OFR2 run on CsCl-type TlBr in Pm-3m, No. 221 finished: elastic constant C33 = 44.8 GPa, elastic constant C44 = 10.0 GPa, elastic constant C66 = 10.0 GPa [experiment: C44 = 7.54 GPa (single crystal)]
DFT-r2SCAN run on AlB2-type HfB2 in P6/mmm, No. 191 finished: elastic constant C33 = 468 GPa, elastic constant C44 = 271 GPa
SCAN run on karrooite (MgTi2O5) in Cmcm finished: elastic constant C33 = 271 GPa, elastic constant C44 = 82.9 GPa, elastic constant C66 = 56.1 GPa
revTPSS run on scheelite ZrGeO4 finished: elastic constant C33 = 322 GPa, elastic constant C44 = 71.5 GPa, elastic constant C66 = 86.6 GPa
revTPSS run on AuGa2 in Fm-3m, No. 225 finished: elastic constant C33 = 103 GPa, elastic constant C44 = 23.7 GPa, elastic constant C66 = 23.7 GPa
r2SCAN0 run on hP12-WB2 finished: elastic constant C33 = 839 GPa, elastic constant C44 = 268 GPa, elastic constant C66 = 269 GPa
B3LYP run on Ca2N in R-3m, No. 166 finished: elastic constant C33 = 54.7 GPa, elastic constant C44 = 2.8 GPa, elastic constant C66 = 37.7 GPa
r2SCAN0 run on orthorhombic perovskite SmScO3 finished: elastic constant C33 = 315 GPa, elastic constant C44 = 94.1 GPa, elastic constant C66 = 115 GPa
B3LYP run on perovskite KNiF3 in Pm-3m finished: elastic constant C33 = 145 GPa, elastic constant C44 = 36.9 GPa, elastic constant C66 = 36.9 GPa
r2SCAN+D3 run on Be2C in Fm-3m finished: elastic constant C33 = 621 GPa, elastic constant C44 = 223 GPa, elastic constant C66 = 223 GPa
RPBE run on CoS2 in Pa-3 finished: elastic constant C33 = 188 GPa, elastic constant C44 = 67.8 GPa, elastic constant C66 = 67.8 GPa
BEEF-vdW run on chalcopyrite CuGaSe2 finished: elastic constant C33 = 76.2 GPa, elastic constant C44 = 36.4 GPa, elastic constant C66 = 36.6 GPa